We ran DFT-r2SCAN on C-site B (B_C) (site 3 of 7) in SiC (No. 8) (14.3% B) and found that its DOS near E_F (about ±0.4 eV) is 0.126 states/eV per atom.
We ran vdW-DF2 on the Sr₂ScO₃Cl(100) surface (No. 129) (8.1 Å film) and found that its conduction band minimum below the vacuum level is 1.51 eV.
We ran DFT-PBEsol on the (110) surface of ScHfCuGa (F-43m) (6.9 Å film) and found that its vacuum work function is 4.04 eV.
We ran DFT-PBEsol on La substituting for Ba in BaYBSe4 (P21/m) (1 in 8) and found that its calculated largest gap near E_F is 1.031 eV and its calculated HOMO-LUMO energy gap ΔE_HL is 0.000 eV.
We ran AM05 on Hf₂NbIr₉ (No. 164) and found that its DOS near E_F (about ±0.4 eV) is 0.575 states/eV per atom and its mixing energy relative to NbIr₃ and HfIr₃ in the Pm3̄m structure is -12.71 meV per atom.
We ran MS0 on Zr2FePtSbAs (Cc) (remark: doubtful: it includes the strain energy of another functional's geometry) and found that its enthalpy of formation is -0.88 eV per atom.
When spinel Mg₂VO₄ is calculated with rVV10, the DOS near E_F (about ±0.4 eV) is 0.369 states/eV per atom, the spin polarization near E_F is 99.94 % and the largest on-site spin moment is 0.945 μB.
When a sheet of PtV2S6 is calculated with DFT-HSE06, the DOS near E_F (about ±0.4 eV) is 0.121 states/eV per atom.
When the (100) surface of InAl4As3Sb2 (Imm2) (8.4 Å film) is calculated with MACE-MPA-0 (machine-learned potential), the E_surf is 0.51 J/m^2.
We ran optB88-vdW on CaIn₅O₈ (No. 216) (remark: doubtful: the k-mesh, or the interpolation on it, may be too coarse) and found that its DOS near E_F (about ±0.4 eV) is 0.103 states/eV per atom.
When beta-MoB₂ (No. 166) is calculated with PBEsol+DMFT, the long-time d-shell moment in the paramagnet (maximum over sites) is 0.026 μB and the largest instantaneous d-shell moment m_inst is 1.720 μB.
We ran DFT-PBEsol on the (101) surface of MgZr5Zn4 (P4/mmm) (13.0 Å film) and found that its vacuum work function is 3.91 eV.
We ran DFT-PBEsol on a neutral Pd-on-Ca antisite (Pd_Ca) in CaPd₂GeSi (No. 129) (30-atom cell, from the pure elements) and found that its energy of formation is 2.47 eV.
We ran DFT-HSE06 on Te-site Se (Se_Te) (next to 2 Hg and 2 Mg) in MgHg₂Te₃ (No. 8) (1 in 18) (remark: doubtful: it includes the strain energy of another functional's geometry) and found that its ΔE_sub is -0.33 eV.
We ran DFT-PBEsol on a neutral Mn vacancy (V_Mn) in BaMnCO₃F₂ (No. 176) (48-atom cell, from the pure elements) and found that its energy of formation is 0.87 eV.
We ran DFT (LDA) on the CdHg₂STe₂(100) surface (No. 36) (13.3 Å film) and found that its ionization energy is 5.41 eV.
We ran optPBE-vdW on the YScCu₂O₄(112̄0) surface (No. 164) (8.4 Å film) and found that its calculated VBM–CBM gap is 1.88 eV.
We ran DFT (LDA) on Se-site Bi (Bi_Se) in a sheet of ZrSeTe (1 in 12) (remark: doubtful) and found that its vacuum work function is 5.42 eV.
We ran MS-PBEl on the V₂Ru₂Ga(001) surface (No. 63) (8.3 Å film) (remark: doubtful: it includes the strain energy of another functional's geometry) and found that its E_surf is 2.54 J/m^2.
We ran DFT-r2SCAN on Au-site Ag (Ag_Au) in AuNiSb (No. 216) (1 in 8) and found that its unit-cell parameter a is 6.032 Å, its ⟨d_NN⟩ (dopant site, 4-fold coordination) is 2.622 Å and its volume change per atom is -0.009 %.
We ran DFT-HSE06 on Hg-site Al (Al_Hg) in HgSbTeI (No. 8) (1 in 6) and found that its calculated largest gap near E_F is 0.368 eV and its calculated HOMO-LUMO energy gap ΔE_HL is 0.000 eV.
We ran DFT-r2SCAN on Ca2VIr3 (P63/mmc) and found that its unit-cell parameter a is 5.535 Å, its unit-cell edge length c is 7.917 Å, its mass per unit volume is 11.19 g/cm³, its mean nearest-neighbour distance is 2.666 Å and its shortest interatomic contact is 2.561 Å.
We ran MS0 on Co-site Zn (Zn_Co) in Zr₃Co₄Ge₄ (No. 12) (1 in 12) (remark: doubtful: it includes the strain energy of another functional's geometry) and found that its ΔE_sub is 0.48 eV.
When Pt-site Ag (Ag_Pt) in fluorite-type PtAl₂ (No. 225) (1 in 8) is calculated with vdW-DF3-opt1, the DOS near E_F (about ±0.4 eV) is 0.380 states/eV per atom.